{"formula": "(001)-oriented ordered CoGe0.3Si0.7 surface", "sg": "P21", "xc": "RPBE", "remark": "on (001), O next to Ge, H to Co", "E_a(H2O(g) dissociative adsorption, RPBE) [eV]": 1.15, "RPBE transition-state energy for H2O dissociation [eV]": 1.15, "RPBE energy of H2O fragments coadsorbed on neighboring sites [eV]": 0.23}
{"formula": "(001)-oriented TaNi2Cu surface", "sg": "C2/m", "xc": "RPBE", "remark": "on (001), nearest to Cu", "E_a(H2O(g) dissociative adsorption, RPBE) [eV]": 1.13, "RPBE transition-state energy for H2O dissociation [eV]": 1.13, "RPBE energy of H2O fragments coadsorbed on neighboring sites [eV]": 0.52}